DFT results

Q: What does non-spin-polarized r2SCAN+rVV10//rev-vdW-DF2 give for the reaction SiHN(C(CH3)(NCH3))(CH3)* → Me-amd* + SiH* on ScSi(010) (Me-amd: N,N'-dimethylacetamidinate) (remark: the same calculation in rev-vdW-DF2 missed its lab check; these minima needn't be the lowest)?
A: The E_a (forward, from the last local minimum before the TS) is 0.049 eV and the reverse E_a from the product-side minimum next to the TS is 0.326 eV.

Q: What does non-spin-polarized r2SCAN+rVV10//rev-vdW-DF2 give for N₂* → 2 N* on Ru(101̄1) (remark: the same calculation in rev-vdW-DF2 missed its lab check; these minima needn't be the lowest)?
A: The E_a (forward, from the last local minimum before the TS) is 0.890 eV and the reverse E_a from the product-side minimum next to the TS is 1.905 eV.

Q: What does non-spin-polarized r2SCAN+rVV10//rev-vdW-DF2 give for the reaction AlH2Br* → AlHBr* + H* on Al3Sc(111) (remark: the same calculation in rev-vdW-DF2 missed its lab check; these minima needn't be the lowest)?
A: The E_a (forward, from the last local minimum before the TS) is -0.008 eV and the reverse E_a from the product-side minimum next to the TS is 0.193 eV.

Task: estimate the non-spin-polarized r2SCAN+rVV10//rev-vdW-DF2 result for the elementary step CH₃OH* + F* → CH₃O* + HF* on Mo(110) (remark: the same calculation in rev-vdW-DF2 missed its lab check; these minima needn't be the lowest).
Answer: E_a (forward, from the last local minimum before the TS) 0.632 eV and reverse E_a from the product-side minimum next to the TS 0.297 eV

Q: What does non-spin-polarized r2SCAN+rVV10//rev-vdW-DF2 in VASP give for CH₃CHCHC(ads) → CH₂CHCHC(ads) + H(ads) on the Ir(211) surface (remark: the same calculation in rev-vdW-DF2 missed its lab check; these minima needn't be the lowest)?
A: The E_a (forward, from the last local minimum before the TS) is 0.434 eV and the reverse E_a from the product-side minimum next to the TS is 0.873 eV.

Task: estimate the non-spin-polarized r2SCAN+rVV10//rev-vdW-DF2 result for the reaction CH3* → CH2* + H* on tetragonal WSi2(112) (remark: the same calculation in rev-vdW-DF2 missed its lab check; these minima needn't be the lowest).
Answer: E_a (forward, from the last local minimum before the TS) 1.528 eV and reverse E_a from the product-side minimum next to the TS 0.158 eV

Q: What does non-spin-polarized r2SCAN+rVV10//rev-vdW-DF2 in VASP give for the reaction CHCHCHC* → CHCHCH* + C* on tetragonal MoSi2(112) (remark: the same calculation in rev-vdW-DF2 missed its lab check; these minima needn't be the lowest)?
A: The E_a (forward, from the last local minimum before the TS) is 1.632 eV and the reverse E_a from the product-side minimum next to the TS is 0.764 eV.

Task: estimate the non-spin-polarized r2SCAN+rVV10//rev-vdW-DF2 result for the reaction MoF2* → MoF* + F* on β-Mo2N(001) (remark: the same calculation in rev-vdW-DF2 missed its lab check; these minima needn't be the lowest).
Answer: E_a (forward, from the last local minimum before the TS) 0.376 eV and reverse E_a from the product-side minimum next to the TS -0.006 eV

Task: estimate the non-spin-polarized r2SCAN+rVV10//rev-vdW-DF2 in VASP result for the reaction RuO(OH)* → RuO* + OH* on RuAl(100) (remark: the same calculation in rev-vdW-DF2 missed its lab check; these minima needn't be the lowest).
Answer: E_a (forward, from the last local minimum before the TS) 0.210 eV and reverse E_a from the product-side minimum next to the TS 0.348 eV

Q: What does non-spin-polarized r2SCAN+rVV10//rev-vdW-DF2 give for the elementary step CH₂CHCHCH₂O* + O* → CH₂CHCHCHO* + OH* on Rh(211) (remark: the same calculation in rev-vdW-DF2 missed its lab check; these minima needn't be the lowest)?
A: The E_a (forward, from the last local minimum before the TS) is 0.817 eV and the reverse E_a from the product-side minimum next to the TS is 1.123 eV.

Task: estimate the non-spin-polarized r2SCAN+rVV10//rev-vdW-DF2 in VASP result for the reaction cyclo[C(CHCH)CHCHCHCH]* → cyclo[C(CCH)CHCHCHCH]* + H* on CoAl(110) (remark: the same calculation in rev-vdW-DF2 missed its lab check; these minima needn't be the lowest).
Answer: E_a (forward, from the last local minimum before the TS) 0.580 eV and reverse E_a from the product-side minimum next to the TS 0.990 eV

Task: estimate the non-spin-polarized r2SCAN+rVV10//rev-vdW-DF2 result for the reaction Al(CH3)2F* → Al(CH3)F* + CH3* on IrAl(110) (remark: the same calculation in rev-vdW-DF2 missed its lab check; these minima needn't be the lowest).
Answer: E_a (forward, from the last local minimum before the TS) 0.185 eV and reverse E_a from the product-side minimum next to the TS 0.297 eV

Task: estimate the non-spin-polarized r2SCAN+rVV10//rev-vdW-DF2 result for cleavage of adsorbed RhCl₂ into adsorbed RhCl and Cl on RhAl(110) (remark: the same calculation in rev-vdW-DF2 missed its lab check; these minima needn't be the lowest).
Answer: E_a (forward, from the last local minimum before the TS) 0.355 eV and reverse E_a from the product-side minimum next to the TS 0.062 eV

Task: estimate the non-spin-polarized r2SCAN+rVV10//rev-vdW-DF2 in VASP result for CH₃N(ads) → CH₃(ads) + N(ads) on the W(110) surface (remark: the same calculation in rev-vdW-DF2 missed its lab check; these minima needn't be the lowest).
Answer: E_a (forward, from the last local minimum before the TS) 1.666 eV and reverse E_a from the product-side minimum next to the TS 2.196 eV

Q: What does non-spin-polarized r2SCAN+rVV10//rev-vdW-DF2 in VASP give for cleavage of adsorbed CH₃CH₂CHC into adsorbed CH₃CHCHC and H on TiSi(210) (remark: the same calculation in rev-vdW-DF2 missed its lab check; these minima needn't be the lowest)?
A: The E_a (forward, from the last local minimum before the TS) is 0.361 eV and the reverse E_a from the product-side minimum next to the TS is 0.038 eV.

Q: What does non-spin-polarized r2SCAN+rVV10//rev-vdW-DF2 in VASP give for the decomposition of *SiICH₂CHCH₂ to *CH₂CHCH₂ and *SiI over PtSi(011) (remark: the same calculation in rev-vdW-DF2 missed its lab check; these minima needn't be the lowest)?
A: The E_a (forward, from the last local minimum before the TS) is 0.031 eV and the reverse E_a from the product-side minimum next to the TS is 0.107 eV.